With r²SCAN, we obtain for a neutral vacant calcium site (VCa) in K₂Ca₄Si₈O₂₁ (P1̄) (calcium-rich environment) a defect formation energy of 11.26 eV.
Calculations on a neutral vacant nickel site (Va_{Ni}) in columbite-type nickel(II) metavanadate (nickel-rich environment) with r²SCAN+U yield a defect formation energy of 5.36 eV.
With r²SCAN, we obtain for a neutral vacant cadmium site (VCd) in CsCdAl₂P₃ (Ama2) (cadmium-rich environment) a defect formation energy of 1.76 eV.
Calculations on a neutral vacant copper site (VCu) in CuScTiSe₂S₂ (P4₁22) (copper-rich environment) with r²SCAN yield a defect formation energy of 0.79 eV.
With r²SCAN, we obtain for a neutral vacant hafnium site (VHf) in HfZn₁₆ (Cmcm) (hafnium-rich environment) a defect formation energy of 2.56 eV.
Calculations on a neutral vacant nitrogen site (VN) in CrZr₃₀TiO₁₅N₃₃ (P1) (nitrogen-rich environment) with r²SCAN yield a defect formation energy of 0.32 eV.
Calculations on a neutral vacant zinc site (VZn) in BeZnSi₂As₄ (Pc) (zinc-rich environment) with r²SCAN yield a defect formation energy of 2.65 eV.
Calculations on a neutral vacant oxygen site (VO) in Li₈Mn₁₃O₃₂ (R32) (oxygen-rich environment) with r²SCAN yield a defect formation energy of 0.94 eV.
Calculations on a neutral vacant scandium site (VSc) in Sc₄Pt₁₂B (Im3̄m) (scandium-rich environment) with r²SCAN yield a defect formation energy of 5.24 eV.
With r²SCAN, we obtain for a neutral vacant ruthenium site (VRu) in Sr₅Ru₃H₁₆ (R3m) (ruthenium-rich environment) a defect formation energy of 0.19 eV.
With r²SCAN+rVV10, we obtain for a neutral vacant oxygen site (VO) in Ba₃PbO₅ (P4/ncc) (oxygen-rich environment) a defect formation energy of 1.50 eV.
Calculations on a neutral vacant beryllium site (VBe) in Li₆Be₂O₅ (P1̄) (beryllium-rich environment) with r²SCAN yield a defect formation energy of 7.47 eV.
Calculations on a neutral vacant nickel site (VNi) in Tm₁₅Co₂₀Ni₁₃ (F4̄3m) (nickel-rich environment) with r²SCAN yield a defect formation energy of -0.09 eV.
Calculations on a neutral O vacancy in AlTi2VO6 (R3) (O-rich) with r²SCAN yield a defect formation energy of 6.29 eV.
Calculations on a neutral vacant oxygen site (VO) in Cu₂Ti₃Ta₂O₁₃ (C2/c) (oxygen-rich environment) with r²SCAN+U yield a defect formation energy of 2.69 eV.
Calculations on a neutral Ag vacancy in AgScTe2 (P3m1) (Ag-rich) with r²SCAN+rVV10 yield a defect formation energy of -0.19 eV.